At the LDA level, NbSnS4 (space group P2/m) shows a density of electronic states g(E) within roughly 0.4 eV on either side of the Fermi level of 0.359 states/eV per atom.
According to r2SCAN+SOC, ordered Hf0.5Ti1.5CN (space group Pm) has a density of electronic states g(E) within roughly 0.4 eV on either side of the Fermi level of 0.296 states/eV per atom.
At the rev-vdW-DF2 level, a neutral vacant selenium site (next to 3 Mo) in TaMoSe4 (space group P-6m2) (24-atom cell) shows a density of electronic states g(E) within roughly 0.4 eV on either side of the Fermi level of 0.489 states/eV per atom.
According to PBE, BaPbRuSnO6 (space group I-4) has a density of electronic states g(E) within roughly 0.4 eV on either side of the Fermi level of 0.364 states/eV per atom, a spin polarization P close to the Fermi level of -74.69 % and a maximum local spin moment of 1.383 Bohr magnetons.
At the r2SCAN+rVV10 level, a substitutional gold impurity at the copper site (next to 8 Al, 5 Cu and 1 Ir) in IrCu5Al6 (space group Pmmm) (1 in 10) shows a density of electronic states g(E) within roughly 0.4 eV on either side of the Fermi level of 0.217 states/eV per atom.
According to WC, a neutral Ga-on-Sb antisite (next to 4 B) in GaBSb2 (space group P3m1) (32-atom cell) has a density of electronic states g(E) within roughly 0.4 eV on either side of the Fermi level of 0.141 states/eV per atom.
At the SCAN level, SbAs4P3 (space group R3m) shows a density of electronic states g(E) within roughly 0.4 eV on either side of the Fermi level of 0.155 states/eV per atom.
According to LDA, a neutral Se vacancy (site 2 of 3) in Ti2SSe3 (space group P3m1) (24-atom cell) (remark: doubtful) has a density of electronic states g(E) within roughly 0.4 eV on either side of the Fermi level of 0.452 states/eV per atom.
According to PBEsol, a substitutional zirconium impurity at the hafnium site in ordered Hf0.5Ti0.5N (space group P4/mmm) (1 in 8) has a density of electronic states g(E) within roughly 0.4 eV on either side of the Fermi level of 0.389 states/eV per atom.
According to LAK, a substitutional nitrogen impurity at the oxygen site (next to 1 Si) in HfNbSiGeO8 (space group I-4m2) (4.17% N) has a density of electronic states g(E) within roughly 0.4 eV on either side of the Fermi level of 0.208 states/eV per atom.
According to LDA, ordered Sr0.25Ca0.75 (space group Pm-3m) has a density of electronic states g(E) within roughly 0.4 eV on either side of the Fermi level of 1.124 states/eV per atom, a shear modulus (VRH average) of 7.81 GPa, an E_Hill of 21.01 GPa, an enthalpy of mixing ΔH_mix with respect to pure Fm-3m strontium and Fm-3m calcium of 8.571 meV atom⁻¹, a Poisson's ratio from the Hill-averaged bulk and shear moduli of 0.344 and a polycrystalline longitudinal sound velocity of 3.894 km s⁻¹.
At the r²SCAN level, a freestanding sheet of YCBr shows a density of electronic states g(E) within roughly 0.4 eV on either side of the Fermi level of 0.231 states/eV per atom.
At the LAK level, a substitutional tin impurity at the silicon site (site 2 of 2) in TaTi3Si4 (space group Pmmm) (25% Sn) shows a density of electronic states g(E) within roughly 0.4 eV on either side of the Fermi level of 0.532 states/eV per atom.
At the PBE+rVV10L level, a neutral vacant copper site in InCu3O2 (space group R-3m) (24-atom cell) (remark: doubtful) shows a density of electronic states g(E) within roughly 0.4 eV on either side of the Fermi level of 0.161 states/eV per atom.
According to PBE+D3(BJ), a substitutional phosphorus impurity at the sulfur site in TaMoSSe3 (space group P3m1) (1 in 4) has a density of electronic states g(E) within roughly 0.4 eV on either side of the Fermi level of 0.386 states/eV per atom.
At the PW91 level, a neutral vacant niobium site in a sheet of NbS2 (niobium disulfide) (36-atom cell) (remark: doubtful) shows a density of electronic states g(E) within roughly 0.4 eV on either side of the Fermi level of 0.670 states/eV per atom.